DFT results

Calculations on the reaction SiH3Cl(g) → SiH2Cl* + H* (dissociative adsorption; SiH2Cl goes to the Si rest atom and H to the Si adatom) at an adatom and the nearest rest atom (bare Si and bare Si) on clean Si(111)-2×2 with adatoms (lateral cell size 1.54 nm²) with r2SCAN+rVV10 yield a ΔE<sub>ZPE</sub> for the forward barrier from the adsorbed state of -0.04 eV, a ΔE<sub>ZPE</sub> of the TS, referenced to infinitely separated reactants of -0.03 eV, a ZPE correction to E<sub>ads</sub> (before reaction) of 0.01 eV and a zero-point correction to the reaction energy (from the separated reactants to the product) of 0.04 eV.